Calculated properties

Compound & Symmetry & System & Theory & Remark & Result \\
\hline
KBiSTe & R3m & P substituting for Te, 1 in 7 & HSE06 hybrid DFT & doubtful: the moment doesn't fit the electron count, so bands are partly filled on this k-mesh & theoretical maximum bandgap in the neighbourhood of the Fermi energy 1.812 eV; theoretical highest occupied to lowest unoccupied eigenvalue gap 0.000 eV; total spin magnetic moment of the cell 0.522 μ_B; maximum local spin moment 0.035 μ_B \\
Sn$_{3}$HfS$_{2}$Se$_{6}$ & Pm, #6 & - & B1WC & - & theoretical maximum bandgap in the neighbourhood of the Fermi energy 0.427 eV; theoretical highest occupied to lowest unoccupied eigenvalue gap 0.427 eV \\
CdHg3Zn3Te7 & R3m & - & HISS & - & theoretical maximum bandgap in the neighbourhood of the Fermi energy 1.021 eV; theoretical highest occupied to lowest unoccupied eigenvalue gap 1.021 eV \\
In3Ga2AlN6 & R3 & - & DD-r2SCANH & - & theoretical maximum bandgap in the neighbourhood of the Fermi energy 2.026 eV; theoretical highest occupied to lowest unoccupied eigenvalue gap 2.026 eV \\
Be3CdZn2Te6 & P3m1 & Br substituting for Te (site 2 of 6), 1 in 24 & DFT (PBEsol) & doubtful: the moment doesn't fit the electron count, so bands are partly filled on this k-mesh & theoretical maximum bandgap in the neighbourhood of the Fermi energy 0.428 eV; theoretical highest occupied to lowest unoccupied eigenvalue gap 0.000 eV \\
CrHgF$_{6}$ & R$\bar{3}$, #148 & - & GW (G0W0@r2SCAN) & doubtful & theoretical maximum bandgap in the neighbourhood of the Fermi energy 2.800 eV \\
Zn$_{4}$Mg$_{2}$S$_{5}$Te & P3, #143 & - & HSE06 hybrid DFT & - & theoretical maximum bandgap in the neighbourhood of the Fermi energy 3.372 eV; theoretical highest occupied to lowest unoccupied eigenvalue gap 3.372 eV \\
Cd5STe4 & I-4m2 & - & HSE06 hybrid DFT & - & theoretical maximum bandgap in the neighbourhood of the Fermi energy 1.428 eV; theoretical highest occupied to lowest unoccupied eigenvalue gap 1.428 eV \\
SnSi6 & C2/m & - & HSE06 hybrid DFT & - & theoretical maximum bandgap in the neighbourhood of the Fermi energy 0.642 eV; theoretical highest occupied to lowest unoccupied eigenvalue gap 0.642 eV \\
Cd2Zn3Se2Te3 & Cm & - & DFT (PBEsol) & - & theoretical maximum bandgap in the neighbourhood of the Fermi energy 0.804 eV; theoretical highest occupied to lowest unoccupied eigenvalue gap 0.804 eV \\
Mg$_{2}$CaAsSb & P3m1, #156 & neutral Ca-on-Mg antisite (Ca$_{Mg}$) (4-fold site), 45-atom cell & r2SCAN meta-GGA & - & theoretical maximum bandgap in the neighbourhood of the Fermi energy 1.397 eV; theoretical highest occupied to lowest unoccupied eigenvalue gap 1.397 eV \\
CoTiSr$_{4}$O$_{8}$ & Cmmm, #65 & - & HSE06 hybrid DFT & - & theoretical maximum bandgap in the neighbourhood of the Fermi energy 2.399 eV; theoretical highest occupied to lowest unoccupied eigenvalue gap 2.399 eV; maximum local spin moment 0.997 μ_B \\
TiNa$_{4}$O$_{4}$ & P$\bar{1}$, #2 & neutral Na-site vacancy (V$_{Na}$) (site 3 of 4), 36-atom cell & DD-RSH-CAM & - & theoretical maximum bandgap in the neighbourhood of the Fermi energy 3.721 eV; theoretical highest occupied to lowest unoccupied eigenvalue gap 2.962 eV; total spin magnetic moment of the cell 1 μ_B; maximum local spin moment 0.784 μ_B \\
ZrHf$_{3}$S$_{5}$Se$_{3}$ & P3m1, #156 & neutral S-on-Se antisite (S$_{Se}$) (site 3 of 3), 36-atom cell & mBEEF & - & theoretical maximum bandgap in the neighbourhood of the Fermi energy 0.752 eV; theoretical highest occupied to lowest unoccupied eigenvalue gap 0.752 eV \\
Ba₂Br₂FH & P-4m2, #115 & substitutional Cl on the Br site, substituted fraction x = 1/8 & AM05 & - & theoretical maximum bandgap in the neighbourhood of the Fermi energy 4.096 eV; theoretical highest occupied to lowest unoccupied eigenvalue gap 4.096 eV \\
VB$_{2}$F$_{8}$ & C2/m, #12 & neutral F self-interstitial (F$_{i}$), 33-atom cell & HSE06+D3(BJ) & doubtful & theoretical maximum bandgap in the neighbourhood of the Fermi energy 2.256 eV \\
TiInNaF$_{6}$ & P312, #149 & Cl on the F site (Cl$_{F}$), 1 in 18 & vdW-DF3-opt2 & - & theoretical maximum bandgap in the neighbourhood of the Fermi energy 2.604 eV; theoretical highest occupied to lowest unoccupied eigenvalue gap 2.604 eV \\
Hg$_{3}$CdSe$_{2}$Te$_{2}$ & R3m, #160 & neutral Cd-site vacancy (V$_{Cd}$), 32-atom cell & HSE06 hybrid DFT & - & theoretical maximum bandgap in the neighbourhood of the Fermi energy 0.272 eV; theoretical highest occupied to lowest unoccupied eigenvalue gap 0.000 eV \\
FeSeO$_{4}$ & Pmn2$_{1}$, #31 & - & HSE06 hybrid DFT & not the ground state; doubtful & theoretical maximum bandgap in the neighbourhood of the Fermi energy 2.538 eV \\
CsHS & I4/m, #87 & Cl on the S site (Cl$_{S}$), 1 in 8 & HSE06 hybrid DFT & - & theoretical maximum bandgap in the neighbourhood of the Fermi energy 3.043 eV; theoretical highest occupied to lowest unoccupied eigenvalue gap 0.000 eV \\
CdSnGeO4 & Pmc21 & Bi substituting for Ge, 1 in 4 & DFT (PBEsol) & - & theoretical maximum bandgap in the neighbourhood of the Fermi energy 0.491 eV; theoretical highest occupied to lowest unoccupied eigenvalue gap 0.000 eV \\
PtSr$_{2}$H$_{4}$ & I4/mmm, #139 & neutral Pt-site vacancy (V$_{Pt}$), 35-atom cell & HSE06 hybrid DFT & - & theoretical maximum bandgap in the neighbourhood of the Fermi energy 2.153 eV; theoretical highest occupied to lowest unoccupied eigenvalue gap 2.153 eV \\
Cd$_{4}$MgS$_{2}$Te$_{3}$ & R3m, #160 & Zn on the Cd site (Zn$_{Cd}$) (site 3 of 4), 8.33% Zn & r2SCAN meta-GGA & - & theoretical maximum bandgap in the neighbourhood of the Fermi energy 0.478 eV; theoretical highest occupied to lowest unoccupied eigenvalue gap 0.478 eV \\
Bi$_{2}$Ag$_{3}$Rb$_{2}$Cs & R$\bar{3}$m, #166 & Hg on the Ag site (Hg$_{Ag}$), 1 in 12 & DFT (PBEsol) & doubtful: the k-mesh, or the interpolation on it, may be too coarse & theoretical maximum bandgap in the neighbourhood of the Fermi energy 0.550 eV \\